Q: What does r2SCAN give for Al3 Mn1 Ni2 Ti3 [P-62m]?
A: The magnetic moment is 0.08 μB/atom.

Q: What does r2SCAN give for Ga1 N1 Sc2 Ti1 [P4/mmm]?
A: The magnetic moment is 0.00 μB/atom.

Task: estimate the r2SCAN result for Co3 Ge2 Sc1 [C2/m].
Answer: magnetic moment 0.00 μB/atom

Q: What does r2SCAN+rVV10 give for Ag2 Cl8 I1 Na1 [P2/m]?
A: The magnetic moment is 0.00 μB/atom.

Task: estimate the r2SCAN result for Cr3 Ni1 [Cmmm].
Answer: magnetic moment 0.00 μB/atom

Task: estimate the r2SCAN result for Mo4 Na4 O16 Pu1 [I4₁/a].
Answer: magnetic moment 0.00 μB/atom

Task: estimate the r2SCAN+rVV10 result for Cl6 H1 Ir1 K1 [P1].
Answer: magnetic moment 0.00 μB/atom

Task: estimate the r2SCAN+U result for Fe1 O6 Os1 Sr1 [P312].
Answer: magnetic moment 0.44 μB/atom

Q: What does r2SCAN give for In1 La2 Ni16 [R3m]?
A: The magnetic moment is 0.33 μB/atom.

Task: estimate the r2SCAN result for MnGa [C2/m].
Answer: magnetic moment 0.00 μB/atom

Task: estimate the r2SCAN result for Co2 Sn1 Ti1 [P6₃/mmc].
Answer: magnetic moment 0.50 μB/atom
As measured, Co2 Sn1 Ti1 (full Heusler, Fm-3m) has a saturation moment per atom of 0.49 μB.

Q: What does r2SCAN+U give for Cr1 O4 Sr2 [P2₁/m]?
A: The magnetic moment is 0.00 μB/atom.

Q: What does r2SCAN give for Fe6AlGe [Cmmm]?
A: The magnetic moment is 1.85 μB/atom.

Task: estimate the r2SCAN+U result for Cr3 Nb2 O16 Ti3 [P1].
Answer: magnetic moment 0.33 μB/atom

Q: What does r2SCAN give for Fe1 Sc3 Sn3 [C2/m]?
A: The magnetic moment is 0.00 μB/atom.

Task: estimate the r2SCAN+rVV10 result for K1 Ni1 Te3 U1 [Cmcm].
Answer: magnetic moment 0.00 μB/atom

Q: What does r2SCAN give for VCr2Mn [Immm]?
A: The magnetic moment is 0.00 μB/atom.

Q: What does r2SCAN give for pyrochlore Gd₂Ru₂O₇?
A: The magnetic moment is 0.00 μB/atom.

Q: What does r2SCAN give for B2 Pd2 Rh3 [C2/m]?
A: The magnetic moment is 0.06 μB/atom.

Task: estimate the r2SCAN+U result for As4 Cu3 H2 K4 O16 [P2₁/c].
Answer: magnetic moment 0.00 μB/atom

Q: What does r2SCAN+rVV10 give for Cl7 K2 Pu2 [Cmmm]?
A: The magnetic moment is 1.00 μB/atom.

Q: What does r2SCAN give for Sc3Co2IrSn3 [P-62m]?
A: The magnetic moment is 0.00 μB/atom.

Task: estimate the r2SCAN+U result for Fe1 O4 Yb1 [I4₁/amd].
Answer: magnetic moment 0.33 μB/atom

Task: estimate the r2SCAN result for Bi2 Ga1 Sc6 [P-62m].
Answer: magnetic moment 0.65 μB/atom